Formula; System; Functional; Remark; Surface energy per unit area (mean of both faces) [J m⁻²]; E_rel (reference: bulk monoclinic P21/c) [meV per cation]; Polymorph energy of the bulk from which the slab was cut, measured from the monoclinic (P21/c) bulk [meV per cation]; Absolute vacuum-level difference between the two surfaces [eV]
unsupported 12-cation-layer ZrO2 (011) slab cleaved from the antipolar Pbca phase; indexed on a 10.1 × 5.3 × 5.1 Å cell, bare; LDA on r2SCAN+rVV10 geometries; not checked against measurements; 1.89; 389.0; 26.4; 0.01